CrTe5 (Cmmm) was studied in DFT (LDA), where its magnetic moment equals 0.6 Bohr magnetons per atom. Within DFT (LDA), rhombohedral Ga4BN4As (R3m) (under 4 GPa pressure) is found to have an electronic DOS in a window of about ±0.2 eV centered on the Fermi energy of 0.127 states/eV per atom.